Calculated properties

Calculations on cubic AlP(110)/rhombohedral ZnSnF6(01-12) with r²SCAN+rVV10 with HSE06 band edges yield a hole barrier from AlP into ZnSnF6 of 4.33 eV and an electron barrier from ZnSnF6 into AlP of 0.272 eV.
Calculations on cubic NaF(100)/tetragonal La2O2Te(101) with r²SCAN+rVV10 with HSE06 band edges yield a hole barrier from NaF into La2O2Te of -5.28 eV and an electron barrier from La2O2Te into NaF of 0.937 eV.
Calculations on rhombohedral Ag3AsS3(11-20)/rhombohedral TlErS2(0001) with r²SCAN+rVV10 with HSE06 band edges (remark: 4f levels left out) yield a hole barrier from Ag3AsS3 into TlErS2 of -0.581 eV and an electron barrier from TlErS2 into Ag3AsS3 of -0.617 eV.
With r²SCAN+rVV10 with HSE06 band edges, we obtain for cubic SrO(100)/orthorhombic Sr2Sn(100) a hole barrier from SrO into Sr2Sn of -3.68 eV and an electron barrier from Sr2Sn into SrO of 0.564 eV.